Calculated properties

Calculations on the etch step (*O)3SiCl + HCl(g) + H2O(g) → (*O)2SiCl2 + *OH + H2O(g) (HCl breaking the Si-O back bond, with H2O as the proton's relay) on (101) surface of α-cristobalite SiO2 with a single-silanol density of 4.9 nm⁻² (lateral cell size: 1.63 nm²) with HSE06-D3(BJ)//r2SCAN+rVV10 yield a lowest unoccupied level of the slab (after the step, with any gaseous product gone, relative to vacuum) of -1.52 eV.